Computed values

Ge4Se3Te [P21/m]
functional: r²SCAN+rVV10
theoretical smallest direct gap: 0.864 eV

SbSeCl [R-3m, rhombohedral]
functional: HSE12+SOC
theoretical smallest direct gap: 1.486 eV
direction-averaged hole mass mh (harmonic mean): 1.138 mₑ